DFT results

MgCo<sub>4</sub>Sn<sub>6</sub> in I-42m by N12 -> mean density of states in a window of roughly ±0.4 eV centred on E<sub>F</sub> 0.455 states/eV per atom
Ti<sub>3</sub>Co<sub>2</sub>Al<sub>3</sub> in P-62m, neutral Ti-on-Co antisite, calculated in a cell of 24 atoms by HISS -> mean density of states in a window of roughly ±0.4 eV centred on E<sub>F</sub> 0.462 states/eV per atom
Zr<sub>6</sub>GaO in R-3 by BEEF-vdW -> mean density of states in a window of roughly ±0.4 eV centred on E<sub>F</sub> 0.927 states/eV per atom
YPdGe<sub>2</sub> in P2<sub>1</sub>/m, Hf at the Y position, 1 out of 8 by GGA-PBEsol -> mean density of states in a window of roughly ±0.4 eV centred on E<sub>F</sub> 0.341 states/eV per atom
Mo<sub>3</sub>VS<sub>4</sub>Se<sub>4</sub> in Imm2, W at the Mo position (next to 4 S and 2 Se), 1 out of 6 by r2SCAN+rVV10 -> mean density of states in a window of roughly ±0.4 eV centred on E<sub>F</sub> 0.285 states/eV per atom
Hf<sub>3</sub>Ge<sub>2</sub> in P4/mbm by SCAN -> mean density of states in a window of roughly ±0.4 eV centred on E<sub>F</sub> 0.628 states/eV per atom
PdAu<sub>3</sub>Ag<sub>5</sub>Sn<sub>3</sub> in P3m1, Pt at the Pd position, 1 out of 4 by HISS -> mean density of states in a window of roughly ±0.4 eV centred on E<sub>F</sub> 0.274 states/eV per atom
Hf<sub>3</sub>Ti<sub>4</sub>N<sub>7</sub> in I4mm, C at the N position (site 1 of 7), 14.3% C substitution by r²SCAN -> mean density of states in a window of roughly ±0.4 eV centred on E<sub>F</sub> 0.335 states/eV per atom
Zr<sub>2</sub>Pd<sub>9</sub>Al in P4/mmm, Sc at the Zr position, 1 out of 4 by HSE03 -> mean density of states in a window of roughly ±0.4 eV centred on E<sub>F</sub> 0.264 states/eV per atom
TaMoSiC<sub>3</sub> in P3m1 by GGA-PBEsol -> mean density of states in a window of roughly ±0.4 eV centred on E<sub>F</sub> 0.478 states/eV per atom
HfTiGe in P31m, Ta at the Hf position, 1 out of 9 by r²SCAN -> mean density of states in a window of roughly ±0.4 eV centred on E<sub>F</sub> 0.504 states/eV per atom
WC-type tantalum nitride, vanadium at the Ta position, 1 out of 18 by r²SCAN -> mean density of states in a window of roughly ±0.4 eV centred on E<sub>F</sub> 0.045 states/eV per atom
VFe4Al3 in P4/mmm, Sn substituting for Al (site 2 of 2), 1 in 12 by GGA-PBEsol -> mean density of states in a window of roughly ±0.4 eV centred on E<sub>F</sub> 0.793 states/eV per atom, maximum site-projected spin moment 0.704 μB
RuCu3Al6 in P3m1 by r2SCAN+rVV10+SOC -> mean density of states in a window of roughly ±0.4 eV centred on E<sub>F</sub> 0.207 states/eV per atom
TiNiSi-type LaPdSn by HSE -> mean density of states in a window of roughly ±0.4 eV centred on E<sub>F</sub> 0.566 states/eV per atom
titanium oxybromide (TiOBr) in Pmmn, Se at the Br position, 1 out of 8 by TM -> mean density of states in a window of roughly ±0.4 eV centred on E<sub>F</sub> 0.632 states/eV per atom
CoAl<sub>3</sub> in P6<sub>3</sub>/mmc, neutral Co vacancy, calculated in a cell of 32 atoms by AM05 -> mean density of states in a window of roughly ±0.4 eV centred on E<sub>F</sub> 0.280 states/eV per atom
La2Ga2Sn in P4/mbm, neutral Ga vacancy, 30-atom cell by r²SCAN -> mean density of states in a window of roughly ±0.4 eV centred on E<sub>F</sub> 0.582 states/eV per atom
WMoPtAl<sub>9</sub> in P312 by optPBE-vdW -> mean density of states in a window of roughly ±0.4 eV centred on E<sub>F</sub> 0.484 states/eV per atom
Pt2AgGe in C2/m by r²SCAN -> mean density of states in a window of roughly ±0.4 eV centred on E<sub>F</sub> 0.333 states/eV per atom
W3Mo3Ni2 in P4mm, neutral W-on-Ni antisite (next to 4 Mo and 8 W), 32-atom cell by r²SCAN -> mean density of states in a window of roughly ±0.4 eV centred on E<sub>F</sub> 0.822 states/eV per atom
TiSbTe in Immm by r2SCAN+rVV10 -> mean density of states in a window of roughly ±0.4 eV centred on E<sub>F</sub> 0.259 states/eV per atom
Fe<sub>5</sub>Sb<sub>2</sub>As<sub>2</sub> in Imm2 by HSE -> mean density of states in a window of roughly ±0.4 eV centred on E<sub>F</sub> 0.296 states/eV per atom, electron spin polarization in an energy window around E<sub>F</sub> 5.09 %, maximum site-projected spin moment 3.082 μB
Y<sub>6</sub>Si<sub>2</sub>PTe<sub>3</sub> in C2/m, neutral Te vacancy (site 2 of 2), calculated in a cell of 36 atoms by r²SCAN -> mean density of states in a window of roughly ±0.4 eV centred on E<sub>F</sub> 0.299 states/eV per atom